PBEsol+DMFT gives Cu$_2$PbS$_2$Te [Imm2, #44] a highest long-lived on-site d-electron moment in the paramagnetic (PM) phase of 0.020 μB, a largest equal-time local magnetic moment of any d shell of 0.438 μB and a quasiparticle mass enhancement of 1.009.
PBEsol+DMFT predicts that Fe2Co [Cmcm] has a highest long-lived on-site d-electron moment in the paramagnetic (PM) phase of 1.961 μB and a largest equal-time local magnetic moment of any d shell of 2.434 μB.